Compound  Case  Functional  Remark  Resistance-area product [fΩ m²]  Average electron reflection coefficient [%]  Areal Landauer conductance [×10¹⁵ S/m²]
Ir2Si-terminated MnP-type IrSi(101) / 4 atomic planes of hcp Ru(0001) / Ir2Si-terminated MnP-type IrSi(101) junction  in bottom-up order, commensurate supercell of 3:12:3 surface cells, at most 2.8% strain, no twist between close-packed rows, electrodes mutually aligned  LAK + Landauer transport  the same calculation in r2SCAN missed its lab check on sharp joins of pure metals; an idealized interface; may not be converged; a lower structure may exist  8.41  65.0  0.07733